Computed values

6L MoS2 stack with AbA BcB CaC BcB CaC BcB stacking, sites labeled bottom to top, uppercase for anions and lowercase for cations | r²SCAN+rVV10 (remark: not checked against measurements) | CBM weight on layer 5 from the bottom 0.00 % | CBM weight on layer 6 from the bottom 0.00 %